Calculated properties

When CeLaCo2Si2 (P4mm) is calculated with DFT (PBEsol) (remark: doubtful), the electronic DOS in a window of about ±0.2 eV centered on the Fermi energy is 1.283 states/eV per atom and the degree of spin polarisation around EF is 73.09 %.
We ran DFT (PBEsol) on MgIr6Ga6 (P6/mmm) (at 8 GPa) and found that its volume per atom is 15 A^3/atom.
We ran DFT (PBE) on orthorhombic MnCoSi (Pnma) (under +1.5% shear between [010] and [100]) and found that its total magnetic moment per atom is 1.2 Bohr magnetons per atom.
We ran MACE-MPA-0 (machine-learned potential) on FeCo2Ni (P4/mmm) and found that its compression modulus is 175 GPa.
When HfNb4N5 (I4/mmm) (at 6 GPa) is calculated with DFT (r2SCAN), the electronic DOS in a window of about ±0.2 eV centered on the Fermi energy is 0.344 states/eV per atom.
We ran DFT (PBE) on MnCoNi6 (P4/mmm) (+1.5% shear strain between [100] and [001]) and found that its mean nearest-neighbor separation is 2.475 Å, its shortest Ni–neighbor distance in the first coordination shell is 2.464 Å and its d_max from Ni to its first coordination shell is 2.564 Å.
When BaCaF2Cl2 (R-3m) is calculated with DFT (PBE), the lattice parameter along the a axis is 4.186 Å, the c-axis lattice parameter is 29.54 Å, the crystal density is 3.182 g/cm^3, the mean nearest-neighbor separation is 2.753 Å, the shortest Ca–neighbor distance in the first coordination shell is 2.518 Å and the d_max from Ca to its first coordination shell is 2.518 Å.
We ran DFT (PBEsol) on Li4NbZn3O8 (R-3m) (remark: doubtful) and found that its electronic DOS in a window of about ±0.4 eV centered on the Fermi energy is 0.298 states/eV per atom.